DFT results

r2SCAN predicts that Ta<sub>Zr</sub> in orthorhombic lead(II) zirconate (remark: this charge state isn't settled) has a distance from the Ta atom to its nearest neighbour, O (charge +1) of 1.94 Å, a displacement of the Ta atom from the lattice site (charge +1) of 0.01 Å, a distance from the Ta atom to its nearest neighbour, O (charge -4) of 1.98 Å and a displacement of the Ta atom from the lattice site (charge -4) of 0.20 Å.
DD-RSH-CAM predicts that interstitial Ta in cubic Sc2O3 (Ia-3) has a distance from the Ta atom to its nearest neighbour, O (charge -1) of 2.22 Å.
DD-RSH-CAM predicts that Ta<sub>Al</sub> in magnesium aluminium oxide spinel (Fd-3m) has a distance from the Ta atom to its nearest neighbour, O (charge +2) of 1.96 Å, a displacement of the Ta atom from the lattice site (charge +2) of 0.00 Å, a distance from the Ta atom to its nearest neighbour, O (charge +1) of 1.98 Å, a displacement of the Ta atom from the lattice site (charge +1) of 0.00 Å, a distance from the Ta atom to its nearest neighbour, O (charge 0) of 2.08 Å and a displacement of the Ta atom from the lattice site (charge 0) of 0.00 Å.